Calculated properties

rev-vdW-DF2 on r²SCAN+rVV10 geometries run on carbon-bridged OSG (SiCOH) with bridging CH2:O = 1:3 (model Si32C16O48H32), reaction Si-O + H2S → Si-SH + H-O of one molecule with one Si-O bond, mean value for 3 representative bonds (remark: barely checked against measurements; the glass is a bond-switching model; probably about 0.2 eV too low, to judge by coupled cluster on molecules; at some sites the attacked bond doesn't fully break) finished: transition-state energy (relative to the free gas and the empty glass) = 2.11 eV, activation barrier (from the molecule's lowest state beside the bond) = 2.33 eV
DD-PBE0 on HSE06 geometries run on wurtzite AlN (P6_3mc, no. 186), Zr_Al–C_N complex, defect charge +1, electron spin 1/2, point symmetry close to C_3v finished: net spin on all the Al atoms = 0.03 electrons, net spin on all the C atoms = 0.65 electrons, net spin on all the N atoms = 0.18 electrons, net spin on all the Zr atoms = 0.14 electrons
harmonic transition-state theory on rev-vdW-DF2 run on the reaction MoO2* → MoO* + O* on Si-terminated Mo5Si3(110) (remark: this method missed its lab check on barriers; the saddle has no imaginary mode on a rigid slab) finished: log10 of the forward rate constant in s⁻¹ (200 °C) = 9.1, log10 of the forward rate constant in s⁻¹ (300 °C) = 9.7, log10 of the forward rate constant in s⁻¹ (400 °C) = 10.2, log10 of the backward rate constant in s⁻¹ (300 °C, per site at unit coverages) = 8.1
rev-vdW-DF2 run on the reaction HfF4(g) + 3 SiH3CH3(g) → HfSi(s) + 2 SiF2(g) + 3 H2(g) + 3 CH4(g) (remark: this method missed its lab check, putting depositions too far uphill) finished: electronic reaction energy = 1.64 eV, reaction free energy with each gas at 1 bar (200 °C) = -0.54 eV, reaction free energy with each gas at 1 bar (300 °C) = -0.98 eV, reaction free energy with each gas at 1 bar (400 °C) = -1.43 eV
r²SCAN run on Ge (Fd-3m), interstitial Pd at the Lomer edge dislocation, Burgers vector 1/2⟨110⟩, line along ⟨110⟩, glide plane (001), core structure: 5/7 ring, one defect per 16.1 Å of line (remark: this method missed its lab check in Si; the clean dislocation would itself be charged; the crystal between the cell's cores is strongly sheared) finished: binding energy to the dislocation (positive if they attract, charge 0) = 1.06 eV
PBEsol ΔSCF on r²SCAN+rVV10 geometries run on clean bixbyite In2O3(111) surface, surface O atom (bonded to H and 3 In; 0.1 Å above the adsorbate-free surface's top heavy atom) beside reacted HF (split into F (on In) and H (on O)), adsorbed at an areal density of 0.56/nm² (remark: its lab check passed, but had no case like this; other products may be lower) finished: core-level O 1s binding energy (from the vacuum level of the adsorbate-free surface, calibrated to one measured line) = 537.12 eV, core-level O 1s binding-energy shift (relative to the substrate's own line) = 2.01 eV
HSE06 on r²SCAN+rVV10 geometries run on Gd:HfO2 in the antipolar Pbca phase, 6.25 cation% Gd, with compensating V_O on 1.56% of O sites, in-plane cell vectors of the polar phase's (111) plane scaled by 0% biaxial strain, own orientation of lowest energy, one special quasi-random Hf30Gd2O63 cell (remark: not checked against measurements; 4f levels left out) finished: highest filled level relative to the polar Pca21 film's (aligned at the anions) = -0.12 eV, lowest empty level relative to the polar Pca21 film's (aligned at the anions) = 0.56 eV
B3LYP-D4/C-PCM run on HCl-assisted H2O2 oxidation of the Si–H bond in Si(SiH3)2F-H in water (Si cluster model), multi-step oxidation pathway, 3 extra explicit waters, 1 mol L⁻¹ pre-associated etchant (remark: this method missed its lab check) finished: Gibbs energy rise at 25 °C (between the two points that set ωB97M-V's barrier) = 98.2 kJ/mol
G0W0@ωB97X-D3(BJ)//ωB97X-D3(BJ) run on gaseous HfF4(thf), name: tetrafluoro(tetrahydrofuran)hafnium (remark: not checked against measurements) finished: binding energy of occupied level 19 (counted from the highest, with levels of like energy grouped) = 26.1 eV, binding energy of occupied level 20 (counted from the highest, with levels of like energy grouped) = 33.5 eV, binding energy of occupied level 21 (counted from the highest, with levels of like energy grouped) = 35.0 eV, binding energy of occupied level 22 (counted from the highest, with levels of like energy grouped) = 35.8 eV
LDA on r²SCAN+rVV10 geometries run on a shorted capacitor of polar (Pca21) Hf0.5Zr0.5O2 (001) between RuAl(110) electrodes, 8 cation planes thick, ordered alloy, CsCl-type RuAl strained to fit the film, abrupt single-domain model, polarization counted from cubic fluorite, with 1/2 O removed for each outermost cation at its top interface, polarized away from the top interface (remark: not checked against measurements) finished: out-of-plane electric field in the film (negative if it opposes the polarization) = 2.1 MV/cm
PBE0-D3(BJ) on r²SCAN+rVV10 geometries run on Si2N2O in non-crystalline form, reaction Si-N + HCl → Si-Cl + H-N of one molecule with one Si-N bond, one bond picked for low TS energy, r = 1.73 Å, attacked Si coordination: 1 O + 3 N, leaving N coordination: 3 Si (93°, 156° to the bond) (remark: a learned potential made the glass; the attacked bond doesn't fully break) finished: theoretical gap of the cell at Γ (in the product) = 5.07 eV
PBEsol run on polar orthorhombic (Pca21) HfO2 with Sc on 9.38% of the cation sites and V on 9.38% of the cation sites, cell and ions relaxed to zero stress, single Hf26Sc3V3O64 SQS cell, single-domain state, 1 along the long axis, 3 along P measured from the fluorite phase (remark: not checked against measurements) finished: elastic constant C44 = 74 GPa, elastic constant C55 = 30 GPa, elastic constant C66 = 82 GPa